At the HISS level, a substitutional platinum dopant (PtSb) in rhombohedral antimony (1 in every 32 substituted) shows a DOS within ~0.4 eV of E<sub>F</sub> of 0.243 states/eV per atom.